First-principles data

In₆N₄PAs in P3m1, carbon-on-nitrogen substitution (site 3 of 4), on 1 of 12 sublattice sites by hybrid DFT (HSE06) => calculated HOMO-LUMO gap 0.000 eV
elpasolite Cs₂NaCeCl₆, rubidium-on-cesium substitution, on 1 of 8 sublattice sites by hybrid DFT (HSE06) => calculated HOMO-LUMO gap 4.811 eV, net μ_spin per cell 4 Bohr magnetons, largest local magnetic moment (spin contribution) 0.975 Bohr magnetons
Bi₃O₄Br in P4/mmm, lead-on-bismuth substitution (8-fold site), on 1 of 12 sublattice sites by GW (G0W0 from HSE06) => calculated HOMO-LUMO gap 1.427 eV
spinel MnO₂, neutral oxygen vacancy, supercell size: 24 atoms by r2SCANh (remark: not the ground state) => calculated HOMO-LUMO gap 0.972 eV, net μ_spin per cell 24 Bohr magnetons, largest local magnetic moment (spin contribution) 2.775 Bohr magnetons
InAlB2P4 in Pmm2, neutral P vacancy (site 1 of 3), 32-atom cell by hybrid DFT (HSE06) => calculated HOMO-LUMO gap 0.000 eV, net μ_spin per cell 1 Bohr magnetons, largest local magnetic moment (spin contribution) 0.157 Bohr magnetons
trirutile NiTa₂O₆, tin-on-tantalum substitution, on 1 of 8 sublattice sites by RS-DDH => calculated HOMO-LUMO gap 1.467 eV, net μ_spin per cell 7 Bohr magnetons, largest local magnetic moment (spin contribution) 1.729 Bohr magnetons
MgAl₂Se₄ in I4̄, arsenic-on-selenium substitution, on 1 of 20 sublattice sites by hybrid DFT (HSE06) => calculated HOMO-LUMO gap 1.874 eV, net μ_spin per cell 1 Bohr magnetons, largest local magnetic moment (spin contribution) 0.427 Bohr magnetons
alpha-KTe by DFT (PBEsol) => calculated HOMO-LUMO gap 0.053 eV
In4NPAs2 in Pm, Zn substituting for In (site 1 of 4), 1 in 16 by hybrid DFT (HSE06) => calculated HOMO-LUMO gap 0.000 eV
In₅Al₃As₄Sb₄ in R3m by TPSSh => calculated HOMO-LUMO gap 0.137 eV
Te in P3121, Ca substituting for Te, 5.56% Ca by DFT (PBEsol) => calculated HOMO-LUMO gap 0.000 eV
MgHfPt₂Bi₂ in Fdd2 by hybrid DFT (HSE06) => calculated HOMO-LUMO gap 0.059 eV